Formula  System  Method  Remark  Result
reaction Ti(N(CH3)2)2(NH3)* → Ti(HN(CH3)2)(N(CH3)2)(NH2)* on N/Ti-terminated TiN(100)  -  r2SCAN+rVV10//rev-vdW-DF2  this method puts whole depositions too far uphill  surface reaction energy ΔE, each adsorbate in its own cell -0.06 eV
reaction cyclo[C(CH2CH3)(SiH2)CHCHCHCH]* → cyclo[C(CH2CH3)(SiH)CHCHCHCH]* + H* on Ni/Si-terminated NiSi(010) (axes b < a < c)  -  RPBE//rev-vdW-DF2  not checked against measurements  surface reaction energy ΔE, each adsorbate in its own cell -0.27 eV
dimer-reconstructed Si(100)-(2×1) surface with each dimer atom capped by one H  etch step (*Si)SiCl3 + Cl(g) → *Si• + SiCl4(g) (Cl• breaking the last Si-Si back bond; once the site has reacted with 2 HCl), surface area of 1.18 nm² per cell  r2SCAN+rVV10  not checked against measurements; without the halogen atom's spin-orbit coupling  reaction energy ΔE = E(separated products) − E(separated reactants) -2.29 eV
reaction Mo(cyclo[CCHCHCHCH])(Cp)* → Mo(Cp)* + cyclo[CCHCHCHCH]* on Mo(110)  -  optB88-vdW//rev-vdW-DF2  this method puts whole depositions too far uphill  surface reaction energy ΔE, each adsorbate in its own cell 0.30 eV